Crystal  Space group  Functional  Result
Pd2La2Se  R-3m  r²SCAN+rVV10  closest Pd–Pd contact distance 2.65 Å; La–Pd nearest-neighbor distance 2.95 Å; La–Se nearest-neighbor distance 3.18 Å
Cs4O6  P1  r²SCAN  closest O–O contact distance 1.38 Å; Cs–O nearest-neighbor distance 2.92 Å
PrGdAg2O4  P-3m1  r²SCAN  Ag–O nearest-neighbor distance 2.05 Å; Gd–O nearest-neighbor distance 2.35 Å; Pr–O nearest-neighbor distance 2.39 Å
Ir2CrW  I4/mmm  r²SCAN  Cr–Ir nearest-neighbor distance 2.71 Å; W–Ir nearest-neighbor distance 2.71 Å
Cu3NaRb4F12  I4/mmm  r²SCAN  Cu–F nearest-neighbor distance 1.86 Å; Na–F nearest-neighbor distance 2.19 Å; Rb–F nearest-neighbor distance 2.91 Å
SnSr2I6  C2/m  r²SCAN+rVV10  Sn–I nearest-neighbor distance 3.19 Å; Sr–I nearest-neighbor distance 3.27 Å
LuSbI6  C2  r²SCAN+rVV10  Lu–I nearest-neighbor distance 2.97 Å; Sb–I nearest-neighbor distance 3.02 Å
Cu5Pt5Sr2  Pmmm  r²SCAN  closest Cu–Cu contact distance 2.50 Å; Pt–Cu nearest-neighbor distance 2.56 Å; Sr–Cu nearest-neighbor distance 3.03 Å